[GGA-PBEsol] HfO₆SnSr₂ (C2/m, No. 12): static dielectric constant = 23.7
[SG4] AlAsIn₂P₂ (I4̄m2, No. 119) (remark: doubtful): static dielectric constant = 14.0
[GAM] magnesium selenide (P4₂/mnm, No. 136): static dielectric constant = 7.4
[GGA-PBEsol] Li2ZnGeTe2Se2 (P1): static dielectric constant = 10.2
[r²SCAN] Cs3BO3 (P63/m): static dielectric constant = 5.4
[r²SCAN] BaPb₃S₆Sr₂ (C2/m, No. 12): static dielectric constant = 34.3
[GGA-PBEsol] barium thiosilicate (Ama2, No. 40): static dielectric constant = 11.5
[GGA-PBEsol] Cl₄I₂Rb₂Se (I4/mmm, No. 139): static dielectric constant = 12.4
[GGA-PBEsol] BCu₂GaSeTe₃ (P1, No. 1) (remark: doubtful): static dielectric constant = 14.3
[GGA-PBEsol] AlGaSe₃ (Cc, No. 9) (remark: doubtful): static dielectric constant = 11.0
[GGA-PBEsol] MgCd2ZnS4 (Pmm2): static dielectric constant = 8.7
[r2SCAN+D3(BJ)] MgAl2Se4 (I-42m): static dielectric constant = 7.4